First-principles data

[DFT (PBEsol)] Ni, Al_Ni-V_Ni pair, in the most stable geometry along its diffusion pathway: on-site magnetic moment of the solute = -0.1 μ_B, defect-induced change in total magnetic moment = -2.9 μ_B
[LAK on r2SCAN geometries] amorphous In-Zn-O with In:Zn = 1:1, Zn atom (neighbours O at 1.95, 1.99, 2.04 and 2.09 Å; nearest metal Zn at 2.80 Å; 2.08 Å from the defect) at an O vacancy (charge +1; the missing O was bonded to 2 In and 1 Zn; nearest metals In at 2.0 Å, Zn at 2.1 Å, In at 2.2 Å, In at 3.1 Å and In at 3.3 Å) (remark: a learned potential made the glass; it may ionize in a larger cell; this form is never the stable one in HSE06): local s spin magnetization inside the PAW sphere = 0.002 electrons, p spin population ρp inside the atom's PAW sphere = 0.006 electrons, d-orbital spin population in the atom's PAW sphere = 0.008 electrons
[r2SCAN+rVV10] Hf(NEt2)4 adsorbed on amorphous SiO2 with 4.1 OH per nm², coverage 0.34 per nm², reacted: HfC16H41N4 (with H from the surface, on O) (remark: this method missed its lab check; one small patch, and a learned potential made the glass; the surface is metastable, as it has a lower form; other products may be lower): energy change on reactive adsorption of the gas-phase molecule (negative if exothermic) = -2.39 eV
[DD-PBE0] N_O in amorphous In-Ga-Zn-O (In:Ga:Zn = 4:2:3), on the oxygen site formerly bound to gallium at 1.88 Å, zinc at 2.05 and 2.06 Å and indium at 2.41 Å (remark: a learned potential made the glass; not checked against measurements, and a related check on crystals missed; one site in one model): transition level ε(+/-) measured down from the CBM = 1.48 eV, transition level ε(+/-) measured from the VBM = 1.74 eV
[r2SCAN+rVV10//rev-vdW-DF2] H-loss step SiH2Cl* → SiHCl* + H* on the ScSi(010) slab (Sc/Si-terminated, bulk cell edges c < a < b) (remark: the same calculation in rev-vdW-DF2 missed its lab check; no saddle, as the path falls straight to the products): ΔE_max of the proposed path vs. adsorbed reactant = 0.10 eV
[transition-state theory on r2SCAN+rVV10] amorphous Si3N4 with 4.3 F and 4.3 NH per nm², reaction N-H* + RuO4 → N-RuO3(OH)*, 1.16 nm² cell, gas at 10 Pa (remark: this method missed its lab check on sticking probabilities; a lower path may exist; its edge-sharing tetrahedra may be unusually reactive; one patch of a glass that a learned potential made; the slab has a lower form; with estimated vibrations): log10 of the prefactor of the reaction from the adsorbed state in s⁻¹ at 250 °C = 11.1, base-10 logarithm of the unimolecular rate constant from the adsorbed state in s⁻¹ at 250 °C = -6.5
[transition-state theory on r2SCAN-D4//PBE0-D3(BJ)] gas-phase reaction MoEt4 → MoHEt3 + C2H4 (remark: not checked against measurements): log10 of the high-pressure-limit rate constant in s⁻¹ at 200 °C = -5.2, log10 of the high-pressure-limit rate constant in s⁻¹ at 300 °C = -2.2, log10 of the high-pressure-limit rate constant in s⁻¹ at 400 °C = 0.0
[RPBE] Pt-rich antiphase boundary on (1 1 1) with displacement vector 1/2[1 0 0] in fluorite PtAl2 (remark: not checked against measurements): areal energy of the APB, μ_Al equal to the energy per atom of elemental Al = 0.541 J/m2
[harmonic transition-state theory on optB88-vdW//rev-vdW-DF2] Al(CH3)3* + RuCl4* → Al(CH3)3Cl* + RuCl3* on Ru(0001) (remark: the same calculation in rev-vdW-DF2 missed its lab check on barriers; only an estimate, as no saddle converged): common logarithm of the rate constant of the forward reaction in s⁻¹ per site, at 200 °C and unit coverages = 10.6, common logarithm of the rate constant of the forward reaction in s⁻¹ per site, at 300 °C and unit coverages = 11.0, common logarithm of the rate constant of the forward reaction in s⁻¹ per site, at 400 °C and unit coverages = 11.3
[ωB97M-V//ωB97X-D3(BJ)] gas-phase dissociative electron attachment e⁻ + Ge(O)Me → GeMe + O⁻ (remark: not checked against measurements): reaction threshold energy from thermochemistry at 0 K = 3.06 eV
[r2SCAN+rVV10] polar orthorhombic (Pca21) Hf0.5Zr0.5O2 with Sc on 18.8% of the cation sites and compensating vacancies on 4.69% of the O sites, stress-free, one quasi-random Hf13Zr13Sc6O61 cell (remark: the polar phase is strongly distorted; a more distorted form of the stress-free polar phase is lower): volume per cation site = 33.20 Å3, mean displacement of the anions along the polar axis from the cubic fluorite positions = 0.188 angstrom
[r2SCAN + harmonic transition-state theory] O-vacancy defect near the interface of an amorphous SiO2 film on amorphous InGaZnO4, 1.3 Å into the amorphous InGaZnO4 from interface 1, total charge +1, reaction: H in the O vacancy → the vacancy + H on a nearby anion (remark: one path at one site in one model; only H's modes are counted; no tunnelling; not checked against measurements): forward kinetic isotope effect, kH/kD, at 125 °C = 2.0, forward kinetic isotope effect, kH/kD, at 400 °C = 1.6
[PBE0-D3(BJ)//ωB97X-D3(BJ)] gas-phase electron-impact dissociative ionization e + BH3(AsH3) → BH2(AsH3)⁺ + H + 2e (remark: not checked against measurements): reaction threshold energy from thermochemistry at 0 K = 10.55 eV
[ωB97M-V//r2SCAN+rVV10] MgCp2 adsorbed on Si0.5Ge0.5(100)-(2×1), with one Cl on each dimer atom, not dissociated, surface concentration 0.82E14 cm-2 (remark: not checked against measurements; one random arrangement of the alloy; at best metastable, as a reacted form is lower in r2SCAN+rVV10): adsorption energy (negative if bound) = -0.55 eV
[HSE06 on r2SCAN+rVV10 geometries] (Mg_Ga, O_N) defect pair at the 180° domain wall parallel to (10-10) in hexagonal wurtzite GaN, inversion boundary IDB* with zigzag structure, defect charge state 0, located at (0.333, 0.667, 0) and (-0.333, 0.333, 0) of the paraelectric parent cell, periodic wall area 99 Å² per defect, wall moved without bending (remark: not checked against measurements): overall energy barrier for the domain wall to pass the defect, easier direction = 3.720 eV, overall barrier to wall passage through the defect, higher-barrier direction = 3.744 eV, pristine-wall migration barrier for the same area of wall = 3.425 eV
[one-shot HSE06 on r2SCAN+rVV10 orbitals and geometries] unsupported (100) thin film of brookite-phase TiO2 with 6 cation layers, indexed with a = 9.2 Å, b = 5.4 Å, c = 5.1 Å, 1 × (O → 2 F) per 28 Å² surface cell on each side (remark: not checked against measurements; one-shot gaps come out too wide in this compound; the k-mesh can miss a band edge): Eea averaged over the two sides = 5.16 eV, calculated energy gap (counting any surface states) = 4.33 eV